Calculated properties

Calculations on the band of the antisymmetric Hf-O stretch of O bonded to three Hf and Si (mixed with the skeletal bend at Si bonded to three Cl and two O; one mode per cell) at the reacting site after the step O-H* + SiCl4 → O-SiCl3* + HCl on hydroxylated m-HfO2(-111) with 2.3 terminal and 2.3 bridging OH groups per nm² (1.3 nm² cell) with r²SCAN+rVV10 (remark: not checked against measurements; the product may have lower forms; less sure, as it couples to atoms that were held) yield an integrated IR absorption intensity per cell, polarised along the surface normal of 18 km/mol.

Calculations on the band of the antisymmetric C-H stretch of CH3 bonded to C (4 modes per cell) at the reacting site after the step Ru(dmbd)(CO)3 → Ru(dmbd)(CO)2* + CO (dmbd = 2,3-dimethylbutadiene) on NH2/NH-terminated β-Si3N4(0001) (6.0 NH2 nm⁻², 6.0 NH nm⁻²) (1.5 nm² cell) with rev-vdW-DF2 (remark: not checked against measurements; the product may have lower forms) yield an integrated IR absorption intensity per cell, polarised along the surface normal of 8.1 km/mol.

With rev-vdW-DF2, we obtain for the band of the symmetric Mo-O stretch of O bonded to C and two Mo (2 modes per cell) at the reacting site after the step Ru(dmbd)(CO)3 → Ru(dmbd)(CO)2* + CO* (dmbd = 2,3-dimethylbutadiene) on bare Mo(110) surface (1.1 nm² cell) (remark: not checked against measurements; the product may have lower forms) an integrated IR absorption intensity per cell, polarised along the surface normal of 0.1 km/mol.

Calculations on the band of the bend of OH bonded to Si (one mode per cell) at the reacting site after the step O-HfCl(OH)2* + H2O → O-Hf(OH)3* + HCl (earlier: HfCl4 binds at O-H and loses Cl as HCl, then H2O replaces the grafted group's Cl with OH, releasing HCl (twice)) on α-cristobalite SiO2(101) surface with 4.9 single silanol groups per nm² (1.6 nm² cell) with PBEsol (remark: not checked against measurements; the product may have lower forms) yield an integrated IR absorption intensity per cell, polarised along the surface normal of 20 km/mol.

Calculations on the band of the O-H stretch of OH bonded to two Al (2 modes per cell) at the reacting site after the step O-SiMe3* + ZnEt2 → O-ZnEt* + SiMe3Et (earlier: SiMe3(NMe2) binds at O-H and loses NMe2 as HNMe2) on hydroxylated α-Al2O3(0001), with 15.3 bridging OH per nm² (1.4 nm² cell) with PBEsol (remark: not checked against measurements; another conformer than in r2SCAN+rVV10; the product may have lower forms; rough, from few k-points) yield an IR intensity per cell summed over both in-plane directions of 6.6 km/mol.

With PBEsol, we obtain for the band of the antisymmetric deformation of CH3 bonded to C (2 modes per cell) at the reacting site after the step Ge-H* + Hf(NEtMe)4 → Ge-NEtMe* + HfH(NEtMe)3 on Ge(100)-(2×1):H with one H bonded to each Ge of every dimer (1.3 nm² cell) (remark: not checked against measurements; the product may have lower forms; rough, from few k-points) an IR intensity per cell summed over both in-plane directions of 14 km/mol.

With r²SCAN+rVV10, we obtain for the band of the Al-O stretch of OH bonded to Al and In (one mode per cell) at the reacting site before the step O-AlCl2* + H2O → O-AlCl(OH)* + HCl (earlier: AlCl3 monomer binds at O-H and loses Cl as HCl) on amorphous InGaZnO4 with a surface OH density of 6.9 nm⁻² (1.2 nm² cell) (remark: not checked against measurements; one small patch, and a learned potential made the glass) an integrated IR absorption intensity per cell, polarised along the surface normal of 44 km/mol.

Calculations on the band of the Ga-N stretch of N bonded to three Ga and Hf (one mode per cell) at the reacting site after the step Hf(NMe2)4 → Hf(NMe2)3* + NMe2* on clean GaN(10-10) (1.0 nm² cell) with r²SCAN+rVV10 (remark: not checked against measurements; the product may have lower forms) yield an integrated IR absorption intensity per cell, polarised along the surface normal of 51 km/mol.

Calculations on the band of the rock of CH3 bonded to N (mixed with the antisymmetric N-C stretch of CH3 bonded to N; the 2nd highest in wavenumber of 3 such; 3 modes per cell) at the reacting site after the step SiMe3(NMe2) → SiMe3* + NMe2* on ZrO2(-111) (monoclinic, clean surface) (1.3 nm² cell) with r²SCAN+rVV10 (remark: not checked against measurements; the product may have lower forms) yield an integrated IR absorption intensity per cell, polarised along the surface normal of 4.3 km/mol.

Calculations on the band of the torsion of CH3 bonded to three Ru (one mode per cell) at the reacting site after the step GaMe3 → GaMe2* + Me* on bare Ru(0001) surface (1.0 nm² cell) with rev-vdW-DF2 (remark: not checked against measurements; the product may have lower forms) yield an integrated IR absorption intensity per cell, polarised along the surface normal of 0.0 km/mol.

With r²SCAN+rVV10, we obtain for the band of the Sn-H stretch of SnH3 bonded to Ge (one mode per cell) at the reacting site after the step SnH4(g) → SnH3* + H* (at neighbouring atoms of two dimers in one row (bare Ge and bare Ge)) on (2×1) reconstruction of clean Si(001) (2.4 nm² cell) (remark: not checked against measurements; the product may have lower forms) an integrated IR absorption intensity per cell, polarised along the surface normal of 22 km/mol.

With r²SCAN+rVV10, we obtain for the band of the symmetric Ge-H stretch of GeH3 bonded to Si (2 modes per cell) at the reacting site after the step Ge2H6(g) → GeH3* + GeH3* (at the two atoms of one dimer (bare Si and bare Si)) on Si0.5Ge0.5(001)(2×1) with chemisorbed H on all spectator sites (2.5 nm² cell) (remark: not checked against measurements; the product may have lower forms) an integrated IR absorption intensity per cell, polarised along the surface normal of 52 km/mol.

Calculations on the band of the antisymmetric Ti-O stretch of O bonded to three Ti (16 modes per cell) on TiN(111) with one monolayer of O continuing the lattice at the next N sites, every third O carrying H (0.9 nm² cell) with rev-vdW-DF2 (remark: not checked against measurements; an idealized termination) yield an integrated IR absorption intensity per cell, polarised along the surface normal of 0.0 km/mol.